DFT results

Q: What does r²SCAN give for D019 Ir3W (P63/mmc, hexagonal)?
A: The principal component of the electric field gradient at the iridium site is -4.76 ×10²¹ V/m², the η of the EFG at Ir is 0.28, the size of the Ir NMR quadrupolar coupling CQ is 93.9 MHz and the highest zero-field quadrupole resonance frequency of the Ir nuclei is 47.5 MHz.

Task: estimate the r²SCAN result for PtRhRuW (Pmmm, orthorhombic).
Answer: principal component of the electric field gradient at the tungsten site 1.24 ×10²¹ V/m², η of the EFG at W 0.41, principal component of the electric field gradient at the ruthenium site -1.25 ×10²¹ V/m², η of the EFG at Ru 0.94, size of the Ru NMR quadrupolar coupling CQ 13.9 MHz and highest zero-field quadrupole resonance frequency of the Ru nuclei 3.70 MHz

Task: estimate the r²SCAN result for AgY2La (P4/mmm, tetragonal).
Answer: principal component of the electric field gradient at the lanthanum site -0.86 ×10²¹ V/m², size of the La NMR quadrupolar coupling CQ 4.27 MHz, highest zero-field quadrupole resonance frequency of the La nuclei 0.915 MHz, principal component of the electric field gradient at the yttrium site 3.50 ×10²¹ V/m² and principal component of the electric field gradient at the silver site -1.16 ×10²¹ V/m²

Task: estimate the r²SCAN result for NiY4Sb (P21/m, monoclinic).
Answer: principal component of the electric field gradient at the antimony site -10.1 ×10²¹ V/m² and η of the EFG at Sb 0.04

Q: What does r²SCAN give for Sc6AuO12 (R-3, rhombohedral)?
A: The principal component of the electric field gradient at the gold site is 5.66 ×10²¹ V/m², the η of the EFG at Au is 0.00, the size of the Au NMR quadrupolar coupling CQ is 74.8 MHz and the highest zero-field quadrupole resonance frequency of the Au nuclei is 37.4 MHz.

Q: What does r²SCAN give for AuZr3O (Cmcm, orthorhombic)?
A: The principal component of the electric field gradient at the gold site is 34.5 ×10²¹ V/m², the η of the EFG at Au is 0.35, the size of the Au NMR quadrupolar coupling CQ is 456 MHz, the highest zero-field quadrupole resonance frequency of the Au nuclei is 233 MHz and the η of the EFG at O is 0.09.

Task: estimate the r²SCAN result for PtFe2Ta (I-4m2, tetragonal).
Answer: principal component of the electric field gradient at the tantalum site -2.82 ×10²¹ V/m², size of the Ta NMR quadrupolar coupling CQ 216 MHz, highest zero-field quadrupole resonance frequency of the Ta nuclei 46.3 MHz, principal component of the electric field gradient at the platinum site -2.91 ×10²¹ V/m² and η of the EFG at Pt 0.00

Q: What does r²SCAN give for PtIrMoV (Pmmm, orthorhombic)?
A: The principal component of the electric field gradient at the molybdenum site is 1.14 ×10²¹ V/m².

Q: What does r²SCAN give for Mn2Ir6B (Fm-3m)?
A: The principal component of the electric field gradient at the iridium site is -13.3 ×10²¹ V/m² and the η of the EFG at Ir is 0.00.

Q: What does r2SCAN+rVV10 give for Tl2SrHgBr6 (R3)?
A: The principal component of the electric field gradient at the mercury site is 3.51 ×10²¹ V/m² and the η of the EFG at Hg is 0.00.

Task: estimate the r²SCAN result for HfTaMn2Ir2Al2 (P-4m2).
Answer: principal component of the electric field gradient at the iridium site 1.31 ×10²¹ V/m², η of the EFG at Ir 0.56, size of the Ir NMR quadrupolar coupling CQ 25.8 MHz and highest zero-field quadrupole resonance frequency of the Ir nuclei 13.6 MHz

Task: estimate the r2SCAN+rVV10 result for Au2In2Se3S (C2).
Answer: principal component of the electric field gradient at the gold site -40.3 ×10²¹ V/m², η of the EFG at Au 0.26, size of the Au NMR quadrupolar coupling CQ 533 MHz and highest zero-field quadrupole resonance frequency of the Au nuclei 269 MHz

Task: estimate the r²SCAN result for La5GaAl2 (I4/mcm).
Answer: principal component of the electric field gradient at the gallium site 0.33 ×10²¹ V/m², η of the EFG at Ga 0.00, size of the Ga NMR quadrupolar coupling CQ 1.36 MHz, highest zero-field quadrupole resonance frequency of the Ga nuclei 0.678 MHz and η of the EFG at Al 0.38

Q: What does r²SCAN give for HfAgAu2 (Pmmn)?
A: The principal component of the electric field gradient at the hafnium site is 2.89 ×10²¹ V/m², the η of the EFG at Hf is 0.23, the size of the Hf NMR quadrupolar coupling CQ is 235 MHz and the highest zero-field quadrupole resonance frequency of the Hf nuclei is 50.2 MHz.

Task: estimate the r²SCAN result for Al5AuRu4 (P4/mmm, tetragonal).
Answer: principal component of the electric field gradient at the gold site -22.2 ×10²¹ V/m², η of the EFG at Au 0.00, size of the Au NMR quadrupolar coupling CQ 293 MHz and highest zero-field quadrupole resonance frequency of the Au nuclei 147 MHz

Q: What does r²SCAN give for IrCa2Ge3 (Fmmm, orthorhombic)?
A: The principal component of the electric field gradient at the iridium site is 26.5 ×10²¹ V/m², the η of the EFG at Ir is 0.00, the size of the Ir NMR quadrupolar coupling CQ is 523 MHz and the highest zero-field quadrupole resonance frequency of the Ir nuclei is 262 MHz.

Task: estimate the r²SCAN result for IrScLaO6 (P-31c, trigonal).
Answer: principal component of the electric field gradient at the iridium site -0.50 ×10²¹ V/m², η of the EFG at Ir 0.42, size of the Ir NMR quadrupolar coupling CQ 9.79 MHz and highest zero-field quadrupole resonance frequency of the Ir nuclei 5.04 MHz

Q: What does r²SCAN give for InPt4Rh4 (I4/mmm, tetragonal)?
A: The principal component of the electric field gradient at the rhodium site is -0.43 ×10²¹ V/m², the η of the EFG at Rh is 0.69, the principal component of the electric field gradient at the platinum site is 3.51 ×10²¹ V/m² and the η of the EFG at Pt is 0.78.

Q: What does r2SCAN+rVV10 give for Cd2Hg2MgSe5 (I-4m2, tetragonal)?
A: The principal component of the electric field gradient at the mercury site is -1.65 ×10²¹ V/m² and the η of the EFG at Hg is 0.06.

Q: What does r2SCAN+rVV10 give for BaYAuTe2S (Cmcm)?
A: The principal component of the electric field gradient at the gold site is -2.25 ×10²¹ V/m², the η of the EFG at Au is 0.75, the size of the Au NMR quadrupolar coupling CQ is 29.7 MHz and the highest zero-field quadrupole resonance frequency of the Au nuclei is 16.2 MHz.

Q: What does r²SCAN give for OsGd2LiO6 (P21/c, monoclinic)?
A: The principal component of the electric field gradient at the osmium site is 3.01 ×10²¹ V/m², the η of the EFG at Os is 0.58, the size of the Os NMR quadrupolar coupling CQ is 62.5 MHz and the highest zero-field quadrupole resonance frequency of the Os nuclei is 33.0 MHz.

Q: What does r²SCAN give for GaPtTi (P63/mmc, hexagonal)?
A: The principal component of the electric field gradient at the platinum site is 26.1 ×10²¹ V/m² and the η of the EFG at Pt is 0.00.

Task: estimate the r2SCAN+rVV10 result for HgSrNa2Sb2 (Pmc21, orthorhombic).
Answer: principal component of the electric field gradient at the mercury site 12.8 ×10²¹ V/m² and η of the EFG at Hg 0.99

Task: estimate the r²SCAN result for PtFe2 (C2/m, monoclinic).
Answer: principal component of the electric field gradient at the platinum site -4.06 ×10²¹ V/m² and η of the EFG at Pt 0.02

Task: estimate the r²SCAN result for Ag3PtBa6 (P21/c, monoclinic).
Answer: principal component of the electric field gradient at the platinum site -4.55 ×10²¹ V/m² and η of the EFG at Pt 0.76

Task: estimate the r²SCAN result for PtV2Ti (P42/mmc, tetragonal).
Answer: principal component of the electric field gradient at the platinum site -3.40 ×10²¹ V/m² and η of the EFG at Pt 0.92

Q: What does r²SCAN give for Pt2VTa (Cmmm, orthorhombic)?
A: The principal component of the electric field gradient at the platinum site is -13.5 ×10²¹ V/m² and the η of the EFG at Pt is 0.40.

Q: What does r²SCAN give for CuTi2Zr (Immm, orthorhombic)?
A: The principal component of the electric field gradient at the zirconium site is -4.80 ×10²¹ V/m², the η of the EFG at Zr is 0.21, the size of the Zr NMR quadrupolar coupling CQ is 20.4 MHz, the highest zero-field quadrupole resonance frequency of the Zr nuclei is 6.08 MHz, the principal component of the electric field gradient at the titanium site is -1.97 ×10²¹ V/m² and the η of the EFG at Ti is 0.67.

Q: What does r2SCAN+rVV10 give for BaHgUBr6 (P-31c)?
A: The principal component of the electric field gradient at the mercury site is 1.37 ×10²¹ V/m² and the η of the EFG at Hg is 0.00.

Task: estimate the r²SCAN result for Pt2RhTa (P4/mmm, tetragonal).
Answer: principal component of the electric field gradient at the platinum site -7.80 ×10²¹ V/m² and η of the EFG at Pt 0.56

Q: What does r²SCAN give for BiAu2Y5 (I4/mcm, tetragonal)?
A: The principal component of the electric field gradient at the gold site is -19.3 ×10²¹ V/m², the η of the EFG at Au is 0.61, the size of the Au NMR quadrupolar coupling CQ is 255 MHz and the highest zero-field quadrupole resonance frequency of the Au nuclei is 135 MHz.

Q: What does r2SCAN+rVV10 give for HgKCsS2 (Cmme, orthorhombic)?
A: The principal component of the electric field gradient at the mercury site is -77.1 ×10²¹ V/m², the η of the EFG at Hg is 0.10, the size of the Hg NMR quadrupolar coupling CQ is 721 MHz and the highest zero-field quadrupole resonance frequency of the Hg nuclei is 361 MHz.